{"compound": "WSiC2", "space_group": "Pmn2_1", "method": "MACE-MPA-0 (machine-learned potential)", "cell volume per atom [Å³/atom]": 11.5}
{"compound": "Y4Hf3SnO14", "space_group": "R-3m", "method": "TPSS", "cell volume per atom [Å³/atom]": 13.0}